| Compound | Functional | Remark | Result |
|---|---|---|---|
| amorphous Ga12Sb13Se47.2Te27.8 | a learned potential | - | mass density (ρ) 5.167 g/cm³; number density of atoms 32.103 atoms/nm³ |
| amorphous Sb22S78 | r2SCAN+rVV10 | a learned potential made the glass | mass density (ρ) 3.18 g/cm³ |
| amorphous Zn0.7Ga0.3O1.15 | r2SCAN+rVV10 | a learned potential made the glass | mass density (ρ) 5.394 g/cm³; E 93.869 GPa; average number of nearest neighbors per cation 4.218; mean nearest-neighbour bond distance 1.948 Å; ΔEf -1.706 eV per atom |
| amorphous Ta86Ti8Ga6 oxide | r2SCAN+rVV10 | a learned potential made the glass | mass density (ρ) 6.882 g/cm³; E 79.183 GPa; average number of nearest neighbors per cation 5.410; mean nearest-neighbour bond distance 1.940 Å; ΔEf -2.979 eV per atom |
| amorphous La0.41Si0.4Zr0.19O1.795 | r2SCAN+rVV10 | a learned potential made the glass | mass density (ρ) 4.84 g/cm³ |
| amorphous Ge6In20Sb21Se53 | r2SCAN+rVV10 | a learned potential made the glass | mass density (ρ) 5.44 g/cm³ |
| amorphous Ge34S9Te57 | r2SCAN+rVV10 | a learned potential made the glass | mass density (ρ) 5.083 g/cm³; E 20.235 GPa; mean coordination number 2.687; mean nearest-neighbour bond distance 2.607 Å; ΔEf 0.017 eV per atom |
| amorphous Hf0.74La0.26OxNy (N/(N+O) = 0.41) | r2SCAN+rVV10 | a learned potential made the glass | mass density (ρ) 8.770 g/cm³; E 130.492 GPa; average number of nearest neighbors per cation 5.900; mean nearest-neighbour bond distance 2.239 Å; ΔEf -2.878 eV per atom |
| amorphous Si56La30Mg8K6 oxide | r2SCAN+rVV10 | a learned potential made the glass | mass density (ρ) 3.81 g/cm³ |
| amorphous Si0.71Al0.16B0.13OxNy (N/(N+O) = 0.33) | r2SCAN+rVV10 | a learned potential made the glass | mass density (ρ) 2.583 g/cm³; E 122.105 GPa; average number of nearest neighbors per cation 3.870; mean nearest-neighbour bond distance 1.666 Å; ΔEf -2.232 eV per atom |
| amorphous As36S33Se31 | r2SCAN+rVV10 | a learned potential made the glass | mass density (ρ) 3.72 g/cm³ |
| amorphous Si64Mg36 oxide | r2SCAN+rVV10 | a learned potential made the glass | mass density (ρ) 2.58 g/cm³ |
| amorphous Hf0.57Al0.43OxNy (N/(N+O) = 0.18) | r2SCAN+rVV10 | a learned potential made the glass | mass density (ρ) 7.362 g/cm³; E 157.643 GPa; average number of nearest neighbors per cation 5.401; mean nearest-neighbour bond distance 2.011 Å; ΔEf -3.130 eV per atom |
| amorphous As15Ge7Se78 | r2SCAN+rVV10 | a learned potential made the glass | mass density (ρ) 4.24 g/cm³ |
| amorphous Ga10Sb28Te62 | r2SCAN+rVV10 | a learned potential made the glass | mass density (ρ) 5.718 g/cm³; E 21.298 GPa; mean coordination number 2.763; mean nearest-neighbour bond distance 2.825 Å; ΔEf -0.071 eV per atom |
| amorphous Al0.55Ti0.3Y0.15O1.65 | r2SCAN+rVV10 | a learned potential made the glass | mass density (ρ) 3.79 g/cm³ |